Calculated properties

At the PBE level, rhombohedral InAlO3(11-20) surface in R3c (film 10.4 angstroms in thickness) shows a conduction band minimum below the vacuum level of 4.84 eV.